First-principles data

Crystal  Space group  System  Functional  Remark  Result
tetragonal magnesium indium selenide (MgIn2Se4)  P-42m, tetragonal  -  DFT (LDA)  -  calculated minimum direct energy gap 0.996 eV
Y5Ga3N8  C222  on the lattice of Sc5Ga3N8  hybrid DFT (HSE06)  -  calculated energy gap 1.81 eV
orthorhombic Sn5Pb3Si2  Imm2, orthorhombic  (010) in-plane biaxial strain of -4.5%  DFT (r2SCAN)  doubtful  energy difference ΔE with respect to the unstrained lattice 33.28 meV per atom
tetragonal Na2ZnSnSe4  I-42m, tetragonal  -  DFT (r2SCAN)  -  V/N 24.3 Å³ per atom
W3Ru4Ti  I4/mmm  -  OFR2  -  calculated energy gap 0.00 eV
cubic LaMn3O4  Pm-3n, cubic  -  TM  -  N(E) within ~0.4 eV of E_F 0.475 states/eV per atom; degree of spin polarisation around E_F -4.51 %; highest spin moment of any atom 3.517 μ_B
rhombohedral Pb3MgSnSe5  R-3m, rhombohedral  R-3m atomic arrangement with 0% mixed pairs  DFT (PBEsol)  -  ΔH_f -0.64 eV atom⁻¹
orthorhombic W3Nb3Pt2  Pmm2, orthorhombic  -  r²SCAN+SOC  -  N(E) within ~0.2 eV of E_F 1.116 states/eV per atom
trigonal PbHg2STe2  P3m1, trigonal  -  DFT (PBEsol)  -  G_VRH 11.56 GPa; Young's modulus (Voigt–Reuss–Hill average) 30.59 GPa; C11 64.70 GPa; C12 41.43 GPa; C13 9.76 GPa; C33 35.21 GPa
2H-SnS2  P-3m1  -  rev-vdW-DF2  -  electron band mass 0.39 m_0
trigonal V2Pt3S4Se6  P3m1, trigonal  (0001) in-plane biaxial strain of +1.5%  MS0  -  highest spin moment of any atom 1.607 μ_B
CaBiAsO6  P312  -  DFT (r2SCAN)  -  ΔH_f -1.71 eV atom⁻¹